Crystal & Space group & System & Method & Remark & Aluminum-27 nuclear quadrupole coupling eQV_zz/h [MHz] & N↑ − N↓ in the atom's Voronoi cell [electrons] \\
\hline
wurtzite aluminum nitride & P6$_{3}$mc & As$_\text{N}$ center, charge +3, spin 1/2, about C1 symmetry, nucleus: Al with 4 N at 1.86 to 1.91 Å, 4.96 Å from the atom with the most spin & DD-PBE0 on HSE06 geometries & - & -4.10 & 0.007 \\
alpha-alumina & - & In$_\text{Al}$ center, charge -1, spin 1/2, about C3 symmetry, nucleus: Al with 6 O at 1.82 to 1.99 Å, 3.74 Å from the atom with the most spin, mean of 3 alike & DD-PBE0 on HSE06 geometries & this charge is never the stable one & -3.65 & 0.001 \\